Simulation summary

We ran r2SCAN on Sr2Fe2OSe2F2 (space group No. 139) and found that its mean phonon frequency ⟨ω⟩ for Sr atoms is 129 1/cm, its mean phonon frequency ⟨ω⟩ for Fe atoms is 153 1/cm, its mean phonon frequency ⟨ω⟩ for O atoms is 339 1/cm, its mean phonon frequency ⟨ω⟩ for Se atoms is 135 1/cm and its mean phonon frequency ⟨ω⟩ for F atoms is 258 1/cm.
We ran r2SCAN on BiGaO3 (space group No. 26) and found that its mean phonon frequency ⟨ω⟩ for Bi atoms is 104 1/cm, its mean phonon frequency ⟨ω⟩ for Ga atoms is 237 1/cm and its mean phonon frequency ⟨ω⟩ for O atoms is 416 1/cm.
We ran r2SCAN+U on AgV(SO4)2 (space group No. 12) and found that its frequency of the highest phonon mode is 1279 1/cm, its highest Γ-point LO phonon wavenumber is 1277 1/cm, its centroid of the phonon DOS is 482 1/cm, its θD (from mean phonon frequency) is 924 K, its largest phonon band gap is 178 1/cm and its zero-point energy correction is 89.6 meV/atom.
We ran r2SCAN on Tl3PO4 (space group No. 173) and found that its elastic constant C11 is 21.0 GPa, its elastic constant C12 is 3.9 GPa, its elastic constant C13 is 12.4 GPa, its elastic constant C33 is 38.9 GPa and its elastic constant C44 is 16.4 GPa.
When Ba4GeSiS8 (space group Pmc21) is calculated with r2SCAN+rVV10 and r2SCAN, the dominant Raman mode frequency is 425 1/cm, the area percentage of the strongest Raman peak is 17, the absolute Raman scattering efficiency of the strongest line is 330 ×10⁻⁹ per cm per sr, the summed Raman efficiency ΣS_i (all peaks) is 2000 ×10⁻⁹ per cm per sr and the mean ε∞ is 4.86.
We ran HSE06+SOC on valence-band holes in Ba2AgBi (space group No. 225) and found that its (PF/τ)_max (300 K) is 20 ×10¹⁰ W/(m K² s), its (PF/τ)_max (600 K) is 61 ×10¹⁰ W/(m K² s) and its (PF/τ)_max (900 K) is 100 ×10¹⁰ W/(m K² s).
When LaCoAl4 (space group No. 51) is calculated with r2SCAN, the per-axis rms displacement of La atoms from equilibrium at 0 K is 0.035 angstrom, the per-axis rms displacement of Co atoms from equilibrium at 0 K is 0.040 angstrom and the per-axis rms displacement of Al atoms from equilibrium at 0 K is 0.052 angstrom.
When lepidocrocite (FeO(OH)) (space group No. 36) (at 300 K) is calculated with r2SCAN+U+rVV10, the κph ∥ a is 26 W/m-K, the b-axis lattice thermal conductivity is 6.7 W/m-K and the phonon thermal conductivity parallel to c is 24 W/m-K. When FeO(OH) (goethite, Pnma) is measured, the thermal conductivity is 2.91 W/(m K) (polycrystal, 298 K).
When Y2O3 (space group No. 167) is calculated with r2SCAN, the specific heat at constant volume at 298 K is 0.450 kJ/(kg K).
We ran r2SCAN+rVV10 on Pd2CrO6 (space group No. 2) (at 300 K) and found that its median group velocity vg of the heat carriers in the most thermally resistive direction is 1.6 km/s and its median phonon lifetime (heat-carrying modes, minimum-κ direction) is 30 ps.
When electrons in Cu2CdSiS4 (space group I-42m) is calculated with r2SCAN+SOC, the Seebeck coefficient α for a doping density of 1e+18/cm³ at 300 K is -301 μV/K, the Seebeck coefficient α for a doping density of 1e+19/cm³ at 300 K is -127 μV/K and the Seebeck coefficient α for a doping density of 1e+20/cm³ at 300 K is -35 μV/K.
When AgMgGaSe3 (space group Cm) is calculated with r2SCAN+rVV10 and r2SCAN, the largest thickness-shear coupling k² is 2.7 %, the max. e31,f (clamped film) is 0.26 C/m² and the largest piezoelectric energy harvesting (PEH) figure of merit is 0.9 GPa.